Compound & Method & Vertical position of Cu above the clean surface's outermost atoms [angstrom] & Deviation of the copper atom from the regular lattice position [angstrom] & Nearest Cu–Ru separation [angstrom] & Cu Bader charge [e] & Maximal displacement magnitude among host atoms [angstrom] \\
\hline
single substitutional Cu impurity in the surface plane of Ru(10$\bar{1}$1) & rev-vdW-DF2 & 0.07 & 0.10 & 2.65 & 0.02 & 0.04 \\